Relaxed structures from a DFT study of these cases:
- Mg on Ga's site with added H near the interface of Al2O3 on Al0.25Ga0.75N(0001)
- Mg on Ga's site near the interface of Al2O3 on Al0.25Ga0.75N(0001)

They can include metastable forms and reference structures, such as a clean host or a free molecule. Learned potentials proposed many of the starting structures, and made any amorphous part.

A periodic cell (Al71Ga55H4MgN75O79, charge +1), relaxed in r2SCAN:
285
Lattice="11.4785 0 0 -0.4415 11.47 0 -0.3357 -0.4538 23.5157" pbc="T T T"
N 3.481 0.894 0.013
N 5.569 3.185 0.045
N 2.521 4.007 0.117
N 10.938 4.804 0.108
N 7.835 5.503 0.069
N 0.792 10.098 0.059
N 0.345 1.693 0.191
N 8.712 2.409 0.15
N 4.701 6.298 0.198
N 6.912 8.601 0.184
N 3.939 9.337 0.249
N 6.525 0.173 0.311
N 1.724 7.09 0.274
N 10.031 7.852 0.325
N 9.103 10.93 0.327
Al 5.163 1.464 0.722
Ga 2.172 2.186 0.715
Ga 10.464 3.017 0.741
Ga 7.337 3.729 0.68
Ga 4.31 4.475 0.758
Ga 1.208 5.263 0.793
Ga 9.56 6.012 0.804
Ga 6.527 6.773 0.77
Al 3.476 7.583 0.836
Ga 0.343 8.362 0.847
Ga 2.556 10.631 0.75
Ga 10.947 11.349 0.794
Al 8.271 0.728 0.873
Ga 8.657 9.101 0.894
Al 5.654 9.846 0.85
N 5.161 1.398 2.671
N 2.143 2.175 2.694
N 10.505 2.977 2.7
N 7.387 3.731 2.687
N 4.305 4.495 2.721
N 6.513 6.802 2.727
N 3.389 7.564 2.726
N 5.65 9.899 2.74
N 2.544 10.674 2.715
N 10.941 11.381 2.739
N 8.229 0.692 2.754
N 1.231 5.309 2.75
N 9.604 6.022 2.764
N 0.383 8.313 2.792
N 8.716 9.097 2.813
Al 6.493 0.189 3.334
Al 3.433 0.936 3.329
Ga 0.357 1.705 3.348
Ga 8.726 2.481 3.35
Ga 5.626 3.196 3.313
Ga 2.537 3.978 3.336
Ga 7.822 5.508 3.348
Ga 4.742 6.287 3.343
Ga 3.859 9.369 3.34
Ga 10.943 4.752 3.374
Al 1.674 7.05 3.368
Ga 10.061 7.816 3.388
Ga 6.939 8.585 3.392
Ga 0.8 10.125 3.387
Ga 9.158 10.903 3.377
N 6.515 0.183 5.237
N 3.401 0.902 5.248
N 0.309 1.727 5.308
N 8.779 2.483 5.31
N 5.639 3.216 5.273
N 2.538 3.98 5.29
N 10.93 4.706 5.333
N 7.802 5.545 5.3
N 4.787 6.315 5.302
N 1.663 7.035 5.266
N 10.028 7.845 5.345
N 6.972 8.564 5.338
N 3.831 9.389 5.293
N 0.822 10.137 5.33
N 9.169 10.856 5.325
Ga 8.279 0.688 5.919
Ga 5.168 1.433 5.897
Ga 2.094 2.194 5.943
Ga 7.407 3.739 5.915
Ga 4.313 4.511 5.886
Ga 9.595 6.023 5.927
Al 6.522 6.812 5.9
Ga 3.422 7.585 5.913
Ga 0.351 8.34 5.946
Al 8.709 9.111 5.924
Ga 5.623 9.872 5.908
Al 2.546 10.639 5.922
Ga 11.384 -0.076 5.954
Al 10.5 2.961 5.951
Ga 1.217 5.261 5.954
N 5.164 1.44 7.847
N 4.273 4.488 7.827
N 9.6 5.915 7.837
N 6.54 6.8 7.79
N 8.688 9.166 7.787
N 2.584 10.618 7.823
N -0.049 -0.058 7.915
N 8.284 0.714 7.878
N 2.065 2.224 7.921
N 10.508 2.883 7.861
N 7.428 3.679 7.868
N 1.257 5.22 7.926
N 3.453 7.612 7.863
N 0.444 8.338 7.861
N 5.576 9.877 7.858
Ga 5.628 3.225 8.44
Ga 4.771 6.286 8.415
Ga 6.971 8.619 8.434
Ga 6.507 0.188 8.496
Ga 3.404 0.921 8.515
Al 0.343 1.678 8.548
Al 8.756 2.448 8.464
Al 2.576 3.964 8.483
Ga 10.91 4.706 8.513
Ga 7.852 5.503 8.468
Ga 1.69 7.05 8.511
Mg 10.06 7.794 8.481
Al 3.856 9.37 8.474
Ga 0.829 10.083 8.538
Ga 9.195 10.879 8.488
N 4.779 6.269 10.332
N 8.784 2.448 10.352
N 5.609 3.261 10.374
N 2.661 3.974 10.392
N 7.822 5.52 10.419
N 6.948 8.686 10.369
N 3.864 9.406 10.369
N 9.234 10.864 10.442
N 6.471 0.197 10.462
N 3.375 0.885 10.483
N 0.313 1.67 10.496
N 10.887 4.679 10.481
N 1.709 7.021 10.483
N 10.085 7.731 10.53
N 0.865 10.034 10.505
Ga 7.409 3.705 10.921
Ga 1.241 5.194 10.897
Ga 5.127 1.509 11.037
Al 4.389 4.554 10.993
Ga 6.514 6.855 10.963
Ga 3.505 7.593 10.983
Ga 8.761 9.088 11.003
Al 5.605 9.897 10.993
Ga 8.286 0.669 11.053
Ga 2.091 2.225 11.076
Al 10.467 2.917 11.056
Al 2.563 10.594 11.121
Ga -0.047 -0.194 11.192
Ga 9.55 6.002 11.2
Ga 0.344 8.246 11.168
H 8.359 0.602 12.594
O 7.345 3.341 12.748
O 4.76 4.762 12.746
O 1.178 4.994 12.725
O 6.612 7.335 12.725
O 5.351 9.896 12.731
O 4.736 2.026 12.85
O 3.888 7.466 12.78
O 9.074 8.956 12.831
O 10.412 2.974 12.877
O 2.603 10.781 12.913
O 1.873 2.426 12.99
O 9 6.083 13.029
O -0.234 10.722 12.991
O 0.264 7.878 13.075
Al 5.699 3.384 13.63
Al 8.168 7.631 13.568
Al 0.517 3.573 13.68
Al 5.336 8.28 13.703
Al 8.77 2.856 13.758
Al 4.002 6.02 13.81
Al 0.853 6.37 13.8
Al 4.181 10.723 13.832
Al 3.32 2.173 13.992
Al 10.594 9.181 13.965
Al 1.151 11.161 14.195
O 8.688 1.265 14.591
O -0.353 5.334 14.596
O 2.422 6.163 14.663
O 5.547 0.399 14.812
O 4.15 3.551 14.838
Al 9.344 5.693 14.814
O 6.976 8.553 14.756
O 5.117 6.765 14.92
O 4.255 9.296 14.867
O 3.096 0.698 15.001
O 9.617 7.595 14.989
O 0.44 0.805 15.057
O 6.696 2.91 15.086
O 9.037 3.94 15.072
O 0.755 9.657 15.129
O 9.481 10.19 15.115
Al 10.169 0.445 15.25
Al 7.047 1.083 15.433
O 0.88 3.353 15.41
O 7.534 5.847 15.533
Al 8.008 9.544 15.847
Al 6.519 7.23 16.019
Al 7.499 4.136 16.189
Al -0.102 4.742 16.338
Al 4.511 0.758 16.354
Al 2.363 6.36 16.429
O 7.274 11.016 16.409
Al 0.554 1.931 16.552
Al 4.347 3.872 16.584
Al 4.036 9.033 16.559
O 2.521 8.108 16.739
O 10.299 1.295 16.767
O 9.757 5.691 16.82
Al 0.996 9.12 16.779
O 0.742 6.156 16.869
Al 9.658 7.474 16.911
O 6.149 1.343 17.034
O 7.995 8.17 16.983
O 3.814 2.275 17.125
O 5.927 4.429 17.224
O 5.315 7.948 17.225
O 3.266 5.119 17.299
O 10.81 8.785 17.302
O 3.951 10.666 17.296
O -0.206 3.414 17.555
O 8.484 3.709 17.677
Al 7.159 0.295 17.933
O 1.511 1.329 17.992
Al 9.606 2.39 17.952
O 1.57 9.814 18.368
Al 9.076 5.253 18.559
O 8.481 1.114 18.654
Al 3.254 2.237 18.8
O 9.723 7.118 18.864
Al 5.064 7.586 18.946
Al 5.883 4.553 19.043
Al 10.272 9.216 18.973
Al 1.515 -0.078 19.102
O 5.895 10.712 19.088
O 2.099 3.594 19.217
Al 2.917 5.226 19.243
O 8.675 10.026 19.211
Al 4.079 10.577 19.214
O -0.638 10.93 19.178
Al 0.272 3.364 19.338
O 4.643 5.923 19.312
O 3.74 8.736 19.269
O 1.679 6.568 19.357
O 3.394 0.535 19.473
O 10.552 2.064 19.481
O 4.783 3.195 19.523
O 10.635 4.844 19.51
Al 1.941 8.372 19.526
Al 9.839 0.396 19.565
O 7.517 5.133 19.572
Al -0.186 6.581 19.696
Al 7.1 9.608 19.721
O 6.493 8.013 19.806
O 0.112 8.438 19.955
O 1.573 -0.337 21.02
O 6.692 1.987 21.228
O 0.532 3.523 21.223
O 3.028 5.045 21.174
O 3.978 10.538 21.193
O 9.281 0.534 21.292
O 2.039 8.591 21.347
O 3.397 2.211 21.432
Al 5.206 2.858 21.395
O 5.781 4.677 21.425
Al 3.174 0.383 21.542
O 8.914 3.77 21.469
Al 7.575 5.053 21.501
O 10.811 6.297 21.461
O 7.219 9.682 21.495
O 8.008 6.845 21.607
O 4.814 7.563 21.597
O 10.008 9.203 21.621
Al 0.463 9.522 21.62
Al 2.225 3.559 21.745
Al 10.576 4.471 21.694
Al 6.614 7.997 21.748
Al 8.318 2.041 21.762
Al 4.456 5.817 21.84
Al 3.662 8.928 21.896
Al 9.618 7.466 22.01
Al 8.732 10.4 22.022
H 0.003 1.222 22.684
H 6.216 -0.297 22.8
H 1.35 6.661 22.769

A periodic cell (Al71Ga55H4MgN75O79, net moment 1 μB), relaxed in HSE06:
285
Lattice="11.4785 0 0 -0.4415 11.47 0 -0.3357 -0.4538 23.5157" pbc="T T T"
N 3.485 0.89 0.015
N 5.571 3.185 0.041
N 2.524 4.004 0.12
N 10.945 4.8 0.124
N 7.839 5.5 0.071
N 0.796 10.094 0.066
N 0.351 1.688 0.203
N 8.719 2.403 0.155
N 4.705 6.295 0.206
N 6.916 8.599 0.189
N 6.529 0.169 0.319
N 1.727 7.087 0.286
N 10.036 7.849 0.329
N 3.941 9.333 0.254
N 9.109 10.926 0.33
Al 5.167 1.464 0.729
Ga 2.177 2.184 0.727
Ga 7.343 3.725 0.69
Ga 10.47 3.01 0.759
Ga 4.313 4.469 0.77
Ga 1.217 5.26 0.811
Ga 9.566 6.007 0.818
Ga 6.533 6.768 0.783
Ga 2.56 10.629 0.761
Ga 10.952 11.345 0.81
Al 8.276 0.724 0.883
Al 3.48 7.578 0.851
Ga 0.347 8.357 0.863
Ga 8.662 9.097 0.906
Al 5.658 9.841 0.863
N 5.16 1.401 2.671
N 2.144 2.176 2.7
N 10.506 2.977 2.709
N 7.388 3.734 2.687
N 4.305 4.496 2.727
N 6.513 6.804 2.735
N 3.388 7.566 2.736
N 5.648 9.898 2.747
N 2.541 10.675 2.72
N 10.94 11.378 2.749
N 8.231 0.691 2.759
N 1.231 5.308 2.761
N 9.604 6.023 2.771
N 0.381 8.313 2.802
N 8.716 9.095 2.821
Al 6.492 0.19 3.337
Al 3.432 0.937 3.336
Ga 5.629 3.201 3.32
Ga 2.54 3.982 3.348
Ga 3.856 9.372 3.348
Ga 0.356 1.704 3.356
Ga 8.725 2.484 3.354
Ga 10.94 4.754 3.387
Ga 7.823 5.51 3.361
Ga 4.743 6.289 3.354
Al 1.672 7.05 3.381
Ga 10.058 7.813 3.408
Ga 6.94 8.584 3.404
Ga 0.799 10.122 3.401
Ga 9.154 10.899 3.39
N 6.511 0.188 5.237
N 3.396 0.905 5.252
N 0.305 1.729 5.313
N 8.774 2.489 5.313
N 5.636 3.221 5.277
N 2.536 3.982 5.3
N 10.922 4.711 5.343
N 7.801 5.551 5.311
N 4.786 6.319 5.31
N 1.659 7.039 5.277
N 6.968 8.569 5.348
N 3.825 9.393 5.297
N 0.817 10.138 5.341
N 9.164 10.859 5.335
N 10.022 7.85 5.365
Ga 8.275 0.694 5.92
Ga 5.166 1.437 5.895
Ga 2.088 2.199 5.943
Al 10.497 2.964 5.948
Ga 7.405 3.743 5.919
Ga 4.311 4.512 5.889
Ga 9.594 6.023 5.947
Al 6.523 6.812 5.908
Ga 3.422 7.587 5.917
Al 8.706 9.114 5.936
Ga 5.617 9.877 5.908
Al 2.541 10.641 5.923
Ga 11.381 -0.075 5.96
Ga 1.215 5.26 5.954
Ga 0.351 8.338 5.96
N 5.149 1.456 7.847
N 4.263 4.5 7.832
N 6.532 6.811 7.799
N 8.663 9.19 7.803
N 2.566 10.628 7.824
N -0.063 -0.048 7.92
N 8.265 0.739 7.879
N 2.052 2.234 7.924
N 10.498 2.895 7.861
N 7.417 3.702 7.872
N 1.249 5.229 7.934
N 9.598 5.947 7.873
N 3.445 7.623 7.871
N 0.416 8.342 7.891
N 5.553 9.895 7.855
Ga 5.617 3.239 8.432
Ga 4.761 6.3 8.406
Mg 10.024 7.836 8.405
Ga 6.936 8.642 8.405
Ga 6.49 0.204 8.486
Ga 3.392 0.931 8.502
Al 0.326 1.688 8.536
Al 8.74 2.467 8.452
Al 2.567 3.975 8.475
Ga 10.899 4.715 8.499
Ga 7.842 5.52 8.462
Ga 1.683 7.064 8.499
Al 3.84 9.387 8.459
Ga 0.814 10.097 8.526
Ga 9.171 10.912 8.47
N 8.774 2.478 10.342
N 4.772 6.274 10.331
N 5.597 3.27 10.374
N 2.651 3.979 10.391
N 7.81 5.532 10.425
N 6.91 8.7 10.357
N 3.844 9.416 10.363
N 9.213 10.902 10.436
N 6.455 0.211 10.455
N 3.365 0.896 10.478
N 0.304 1.676 10.496
N 10.88 4.689 10.487
N 1.704 7.023 10.489
N 0.855 10.048 10.509
N 10.07 7.744 10.663
Ga 7.392 3.711 10.912
Ga 1.237 5.196 10.892
Ga 6.503 6.861 10.947
Ga 8.269 0.706 11.045
Ga 5.118 1.517 11.021
Al 10.459 2.921 11.04
Al 4.381 4.56 10.983
Ga 3.509 7.596 10.964
Ga 8.669 9.169 10.96
Al 5.576 9.918 10.972
Ga 2.084 2.23 11.061
Al 2.557 10.611 11.107
Ga -0.056 -0.185 11.178
Ga 9.526 5.925 11.224
Ga 0.42 8.273 11.194
H 8.314 0.698 12.587
O 7.335 3.359 12.748
O 1.164 4.979 12.725
O 6.629 7.349 12.709
O 9.141 8.877 12.741
O 5.347 9.905 12.719
O 4.739 2.017 12.846
O 4.744 4.756 12.75
O 3.901 7.478 12.768
O 10.405 2.97 12.869
O 2.603 10.785 12.908
O 1.879 2.417 12.988
O 8.999 6.059 13.039
O -0.225 10.708 12.984
O 0.29 7.869 13.08
Al 5.693 3.376 13.626
Al 8.184 7.613 13.552
Al 8.755 2.847 13.749
Al 0.516 3.547 13.666
Al 5.348 8.29 13.682
Al 4.016 6.039 13.793
Al 0.86 6.348 13.802
Al 4.18 10.726 13.827
Al 3.329 2.157 13.984
Al 10.628 9.18 13.955
Al 1.152 11.156 14.187
O 8.693 1.271 14.61
O -0.356 5.339 14.6
O 2.438 6.157 14.651
O 7.001 8.555 14.731
O 5.55 0.395 14.812
O 4.16 3.519 14.848
Al 9.344 5.685 14.825
O 5.134 6.779 14.901
O 4.272 9.3 14.862
O 3.103 0.686 14.997
O 9.612 7.599 14.974
O 0.442 0.794 15.052
O 6.699 2.904 15.082
O 9.03 3.936 15.063
O 0.752 9.65 15.127
O 9.476 10.187 15.058
Al 10.171 0.442 15.244
Al 7.052 1.078 15.428
O 0.858 3.341 15.399
O 7.535 5.844 15.545
Al 8.027 9.536 15.825
Al 6.529 7.238 16.003
Al 7.504 4.126 16.189
Al -0.098 4.731 16.329
Al 4.521 0.747 16.354
Al 2.376 6.345 16.42
O 7.291 11.002 16.396
Al 0.557 1.919 16.552
Al 4.36 3.849 16.592
Al 4.043 9.025 16.551
O 2.526 8.099 16.719
O 10.314 1.278 16.767
O 9.762 5.687 16.809
Al 0.998 9.104 16.775
O 0.755 6.143 16.852
Al 9.657 7.468 16.911
O 6.165 1.32 17.028
O 8 8.171 16.965
O 3.829 2.256 17.142
O 5.937 4.404 17.236
O 5.322 7.941 17.217
O 3.277 5.106 17.29
O 10.808 8.781 17.294
O 3.958 10.654 17.294
O -0.197 3.403 17.549
O 8.501 3.701 17.669
Al 7.177 0.272 17.921
Al 9.62 2.379 17.946
O 1.512 1.315 17.989
O 1.566 9.798 18.361
O 8.496 1.098 18.64
Al 9.084 5.24 18.558
Al 3.275 2.234 18.822
O 9.728 7.11 18.849
Al 5.068 7.583 18.942
Al 10.282 9.212 18.974
Al 1.524 -0.088 19.099
Al 5.89 4.546 19.059
O 5.905 10.701 19.082
O 2.105 3.587 19.214
Al 2.928 5.216 19.247
O 8.683 10.014 19.212
Al 4.084 10.566 19.213
O -0.633 10.923 19.184
Al 0.276 3.365 19.337
O 4.649 5.921 19.298
O 3.74 8.728 19.256
O 1.683 6.56 19.353
O 3.398 0.521 19.467
O 10.557 2.061 19.477
O 4.784 3.197 19.535
O 10.648 4.845 19.484
Al 1.942 8.363 19.529
Al 9.846 0.391 19.568
O 7.531 5.119 19.575
Al -0.187 6.571 19.694
Al 7.109 9.603 19.73
O 6.489 8.016 19.81
O 0.114 8.423 19.953
O 1.582 -0.35 21.016
O 6.708 2.008 21.224
O 0.54 3.534 21.218
O 3.042 5.037 21.172
O 3.977 10.526 21.187
O 9.281 0.527 21.29
O 2.042 8.586 21.345
O 3.397 2.201 21.423
Al 5.219 2.858 21.427
O 5.787 4.684 21.421
O 8.93 3.768 21.478
Al 7.585 5.047 21.52
O 10.8 6.284 21.454
O 7.231 9.675 21.497
Al 3.177 0.373 21.55
O 8.009 6.845 21.607
O 4.814 7.558 21.598
O 10.017 9.197 21.623
Al 0.47 9.519 21.633
Al 10.585 4.464 21.728
Al 8.323 2.04 21.778
Al 2.233 3.556 21.753
Al 6.616 7.993 21.761
Al 4.461 5.813 21.857
Al 3.663 8.921 21.906
Al 9.619 7.46 22.02
Al 8.741 10.395 22.029
H 0.008 1.214 22.7
H 6.222 -0.305 22.811
H 1.359 6.658 22.784

A periodic cell (Al71Ga55H4MgN75O79, charge -1), relaxed in HSE06:
285
Lattice="11.4785 0 0 -0.4415 11.47 0 -0.3357 -0.4538 23.5157" pbc="T T T"
N 3.487 0.887 0.012
N 5.572 3.181 0.036
N 8.72 2.399 0.149
N 2.526 3.999 0.115
N 10.947 4.796 0.112
N 7.84 5.496 0.064
N 0.797 10.092 0.059
N 0.354 1.685 0.196
N 4.706 6.291 0.2
N 6.916 8.596 0.181
N 3.944 9.331 0.249
N 6.53 0.166 0.314
N 1.731 7.084 0.277
N 10.037 7.846 0.319
N 9.11 10.923 0.322
Al 5.169 1.46 0.728
Ga 2.179 2.18 0.726
Ga 7.345 3.72 0.688
Ga 10.473 3.007 0.752
Ga 4.315 4.466 0.767
Ga 1.218 5.256 0.804
Ga 9.568 6.003 0.809
Ga 6.534 6.765 0.778
Al 3.483 7.575 0.847
Ga 2.562 10.625 0.759
Ga 10.952 11.342 0.805
Al 8.278 0.72 0.88
Ga 0.35 8.354 0.854
Ga 8.664 9.093 0.898
Al 5.66 9.838 0.861
N 5.165 1.396 2.668
N 2.148 2.171 2.696
N 10.509 2.97 2.7
N 7.391 3.727 2.68
N 4.31 4.492 2.722
N 1.235 5.303 2.75
N 6.515 6.8 2.726
N 3.394 7.562 2.729
N 5.653 9.894 2.742
N 2.546 10.671 2.714
N 10.943 11.374 2.741
N 8.234 0.686 2.753
N 9.607 6.016 2.758
N 0.387 8.309 2.789
N 8.719 9.091 2.809
Al 6.497 0.184 3.34
Al 3.437 0.932 3.337
Ga 5.633 3.196 3.322
Ga 2.543 3.979 3.347
Ga 3.862 9.368 3.35
Ga 0.359 1.699 3.356
Ga 8.729 2.478 3.355
Ga 10.945 4.748 3.38
Ga 7.825 5.505 3.357
Ga 4.748 6.286 3.354
Al 1.677 7.046 3.375
Ga 10.062 7.808 3.399
Ga 6.946 8.58 3.403
Ga 0.802 10.118 3.397
Ga 9.158 10.893 3.39
N 6.517 0.18 5.237
N 3.402 0.9 5.25
N 0.31 1.723 5.308
N 8.779 2.482 5.308
N 5.641 3.215 5.275
N 2.542 3.977 5.295
N 10.931 4.702 5.326
N 7.801 5.544 5.298
N 4.792 6.315 5.306
N 1.667 7.032 5.263
N 10.03 7.842 5.341
N 6.976 8.562 5.341
N 3.833 9.388 5.295
N 0.824 10.136 5.33
N 9.17 10.851 5.329
Ga 8.285 0.683 5.928
Ga 5.173 1.431 5.902
Ga 2.093 2.194 5.946
Al 10.503 2.96 5.948
Ga 7.412 3.739 5.921
Ga 4.317 4.508 5.893
Ga 9.6 6.017 5.938
Al 6.53 6.808 5.911
Ga 3.424 7.582 5.921
Al 8.72 9.1 5.941
Ga 5.628 9.868 5.918
Al 2.546 10.634 5.926
Ga 11.385 -0.083 5.964
Ga 1.218 5.257 5.952
Ga 0.355 8.332 5.954
N 4.269 4.497 7.832
N 9.599 5.925 7.836
N 6.537 6.808 7.796
N 8.682 9.173 7.793
N 2.576 10.624 7.823
N -0.057 -0.052 7.918
N 8.275 0.728 7.882
N 5.157 1.451 7.851
N 2.058 2.23 7.922
N 10.503 2.887 7.855
N 7.421 3.693 7.869
N 1.254 5.226 7.925
N 3.453 7.619 7.869
N 0.432 8.34 7.86
N 5.567 9.886 7.86
Ga 5.624 3.236 8.439
Ga 4.769 6.301 8.413
Ga 6.966 8.636 8.428
Ga 6.501 0.195 8.494
Ga 3.397 0.925 8.506
Al 0.328 1.682 8.538
Al 8.747 2.458 8.455
Al 2.57 3.975 8.477
Ga 10.897 4.716 8.496
Ga 7.854 5.52 8.46
Ga 1.681 7.066 8.5
Mg 10.052 7.799 8.479
Al 3.851 9.382 8.465
Ga 0.815 10.084 8.526
Ga 9.18 10.884 8.488
N 8.777 2.475 10.343
N 4.773 6.279 10.336
N 5.603 3.271 10.379
N 2.653 3.983 10.392
N 7.811 5.536 10.418
N 6.94 8.701 10.372
N 3.854 9.416 10.367
N 9.215 10.886 10.448
N 6.462 0.207 10.462
N 3.37 0.895 10.481
N 0.306 1.681 10.494
N 10.88 4.692 10.477
N 1.699 7.028 10.487
N 10.068 7.752 10.525
N 0.856 10.047 10.504
Ga 7.407 3.722 10.913
Ga 1.229 5.204 10.885
Ga 6.512 6.872 10.947
Ga 8.287 0.688 11.048
Ga 5.127 1.514 11.021
Al 10.46 2.934 11.034
Al 4.384 4.564 10.982
Ga 3.495 7.596 10.965
Ga 8.767 9.093 10.994
Al 5.599 9.905 10.978
Ga 2.085 2.232 11.055
Ga 0.327 8.249 11.138
Al 2.552 10.603 11.106
Ga -0.058 -0.189 11.171
Ga 9.545 6.026 11.166
H 8.313 0.74 12.591
O 1.15 4.992 12.724
O 6.602 7.345 12.721
O 5.339 9.901 12.724
O 4.745 2.02 12.849
O 7.337 3.37 12.753
O 4.731 4.758 12.754
O 3.88 7.478 12.774
O 9.052 8.989 12.847
O 10.409 2.975 12.87
O 2.599 10.799 12.91
O 1.882 2.429 12.988
O 8.991 6.107 13.023
O -0.237 10.734 12.994
O 0.249 7.89 13.08
Al 8.162 7.65 13.546
Al 5.694 3.384 13.622
Al 8.762 2.85 13.742
Al 0.519 3.555 13.658
Al 5.328 8.285 13.684
Al 3.992 6.038 13.795
Al 0.832 6.375 13.786
Al 4.175 10.724 13.822
Al 10.577 9.202 13.93
Al 3.332 2.161 13.978
Al 1.144 11.161 14.188
O 8.695 1.282 14.626
O -0.37 5.372 14.611
O 2.409 6.166 14.653
O 5.545 0.392 14.813
O 4.152 3.525 14.85
Al 9.324 5.707 14.792
O 6.967 8.554 14.757
O 5.105 6.772 14.915
O 4.249 9.3 14.861
O 3.099 0.701 15.004
O 9.582 7.6 15.002
O 0.443 0.811 15.06
O 6.689 2.907 15.087
O 9.024 3.953 15.053
O 0.768 9.672 15.14
O 9.495 10.195 15.129
Al 10.175 0.448 15.255
Al 7.047 1.08 15.427
O 0.837 3.357 15.398
O 7.519 5.844 15.557
Al 8.02 9.533 15.83
Al 6.511 7.237 16.004
Al 7.502 4.131 16.185
Al 4.512 0.749 16.347
Al -0.123 4.74 16.327
Al 2.357 6.339 16.421
O 7.275 11.001 16.395
Al 4.029 9.021 16.547
Al 0.552 1.931 16.552
Al 4.357 3.852 16.589
O 2.514 8.092 16.735
O 10.316 1.279 16.781
O 9.748 5.69 16.832
Al 0.994 9.112 16.776
O 0.75 6.12 16.894
Al 9.64 7.471 16.906
O 6.154 1.323 17.03
O 7.986 8.179 16.988
O 3.823 2.26 17.143
O 5.932 4.402 17.241
O 5.307 7.942 17.221
O 3.277 5.109 17.292
O 10.814 8.764 17.306
O 3.95 10.653 17.293
O -0.208 3.407 17.552
O 8.492 3.697 17.67
Al 7.168 0.273 17.917
Al 9.613 2.38 17.948
O 1.505 1.327 18
O 1.567 9.804 18.367
O 8.488 1.095 18.64
Al 9.079 5.242 18.558
Al 3.268 2.234 18.819
O 9.723 7.117 18.872
Al 5.062 7.581 18.942
Al 10.277 9.2 18.977
Al 1.518 -0.086 19.101
Al 5.887 4.543 19.058
O 5.9 10.698 19.079
O 2.102 3.589 19.215
Al 2.924 5.218 19.241
O 8.682 10.015 19.216
Al 4.079 10.566 19.206
O -0.636 10.918 19.184
Al 0.273 3.36 19.333
O 4.646 5.919 19.304
O 3.738 8.729 19.264
O 1.685 6.561 19.365
O 3.395 0.522 19.467
O 10.55 2.059 19.481
O 4.782 3.193 19.538
O 10.641 4.84 19.497
Al 1.941 8.365 19.527
Al 9.841 0.386 19.561
O 7.526 5.117 19.576
Al -0.186 6.57 19.69
Al 7.105 9.598 19.72
O 6.486 8.011 19.807
O 0.118 8.425 19.957
O 1.58 -0.347 21.017
O 6.707 2.004 21.222
O 0.54 3.525 21.215
O 3.041 5.034 21.172
O 3.977 10.528 21.185
O 9.278 0.524 21.285
O 2.044 8.589 21.344
O 3.395 2.198 21.423
Al 5.218 2.855 21.425
O 5.786 4.68 21.42
Al 3.177 0.371 21.549
O 8.928 3.764 21.474
Al 7.583 5.043 21.518
O 10.807 6.284 21.454
O 7.227 9.672 21.49
O 8.009 6.842 21.603
O 4.814 7.556 21.596
O 10.014 9.195 21.617
Al 0.469 9.517 21.628
Al 2.233 3.552 21.749
Al 10.585 4.463 21.713
Al 8.323 2.037 21.773
Al 6.616 7.99 21.756
Al 4.46 5.811 21.851
Al 3.665 8.922 21.902
Al 9.62 7.457 22.011
Al 8.737 10.391 22.021
H 0.013 1.211 22.693
H 6.222 -0.308 22.806
H 1.364 6.655 22.774
